DFT (r2SCAN) predicts that NaHCl2 [Pnnm] (uniaxial ε_[010] = +4.5%, ε⊥ = 0) has a mh* (harmonic average over directions) of 1.452 m_0, a strain energy of 3.704 meV atom⁻¹ and a σ_uniaxial (tensile > 0) of 1.274 GPa.

rVV10 predicts that CH7Ga3O [P-1] ((010) plane strained biaxially by -2.4%) (remark: doubtful) has a mh* (harmonic average over directions) of 1.102 m_0.

DFT (r2SCAN) predicts that Pt4Ti2HfSb4 [Ama2] (remark: doubtful) has a mh* (harmonic average over directions) of 0.486 m_0.

rSCAN predicts that CdNa2Br4 [Cmmm] (uniaxial strain ∥ [001]: -0.75%) (remark: doubtful) has a mh* (harmonic average over directions) of 1.879 m_0.